Computed values

| crystal | case | theory | remark | result |
|---|---|---|---|---|
| Ge | carbon on a lattice site paired with a fluorine interstitial defect, at the measured lattice, charge +1, atom: F with 2 Ge at 1.88 to 1.94 Å, part of the defect | r2SCAN ΔSCF | such values missed their lab check, which had only other elements; one k-point can split like atoms by about 0.3 eV | core-level F 1s binding-energy shift (relative to interstitial F at charge -1) 3.91 eV; initial-state part of the F 1s shift (relative to interstitial F at charge -1) 3.49 eV; final-state (screening) part of the F 1s shift (relative to interstitial F at charge -1) 0.42 eV |
| gas-phase reaction Ir(acac)3 → Ir(acac)2 + acac | acac: acetylacetonato | r2SCAN-D4//PBE0-D3(BJ) | not checked against measurements | bond dissociation enthalpy at 298 K 313.8 kJ/mol |